| crystal | symmetry | case | measured | theory | remark | effective mass of electrons [m_0] |
|---|---|---|---|---|---|---|
| K$_3$Ca$_2$Cl$_7$ | I4/mmm, #139 | - | - | mBJ | - | 1.02 |
| K3RbF4 | Cmmm | - | - | DFT-LDA | - | 0.51 |
| Cd$_2$Zn$_3$S$_4$Se | R3m, #160 | - | - | r²SCAN+rVV10 | - | 0.16 |
| Ga4PAs3 | R3m | -4.5% uniaxial strain along [0001], other dimensions held | GaP0.25As0.75 (alloy, F-43m): electron mass = 0.15 m_e (5.7e+18 carriers per cm³, 300 K, n-type, reflectivity and Faraday rotation) | PW91 | - | 0.12 |
| SrCaO$_2$ | P$\bar{6}$m2, #187 | - | - | GLLB-SC | doubtful | 0.82 |
| Pb$_2$SSe | Amm2, #38 | - | - | rev-vdW-DF2 | - | 0.14 |
| Ta2O5 | Pmmn | +1% biaxial strain in the (100) plane | - | GGA-PBE | - | 0.49 |
| SnSiSe$_4$ | P2, #3 | - | - | TPSS | - | 1.28 |
| Li$_4$TiCO$_6$ | C2, #5 | - | - | MS2 | doubtful | 7.14 |
| Cd2Al3InSe8 | C2 | - | - | mBJ | - | 0.26 |
| Al4PAs3 | Pmm2 | - | - | SCAN | - | 0.31 |
| titanium orthosilicate (TiSiO$_4$) | P2, #3 | - | - | GGA-PBEsol | doubtful | 5.18 |
| Al2PAs | R3m | - | - | DFT-LDA | - | 0.32 |
| HfGe2Si3N8 | C2 | - | - | rSCAN | - | 0.45 |
| Na$_3$BN$_2$ | P2$_1$/c, #14 | biaxial ε$_∥$ = -0.8%, (100) plane | - | revTPSS | - | 0.44 |
| MgCdZn$_2$O$_4$ | P3m1, #156 | - | - | GGA-PBEsol | - | 0.14 |